Computed values

Formula	Space group	Theory	Average volume per atom [Å³ per atom]
FeB-type PtY	Pnma, #62	PBEsol	21.4